DFT results

Task: estimate the PET-OMat-S (machine-learned potential) result for Al3P2As (space group Imm2).
Answer: Voigt–Reuss–Hill shear modulus 44.02 GPa, Hill Young's modulus EH 111.0 GPa, isotropic Poisson ratio (VRH) 0.260, hardness (Vickers, empirical estimate) 6.648 GPa, isotropic aggregate VP 6.992 km/s and S-wave velocity of the polycrystalline material 3.982 km/s